Calculated properties

1. SnAu2Ni2Ag [Imm2, no. 44]: r²SCAN theoretical band gap 0.00 eV